* PoSe$_3$ (Im$\bar{3}$m), +1.5% biaxial strain parallel to (001): HSE06 hybrid DFT calculated band gap 0.00 eV